Simulation summary

Al2As2GaP (Imm2), (010) face, slab thickness = 5.9 Å | DFT (LDA) | calculated electronic band gap: 0.50 eV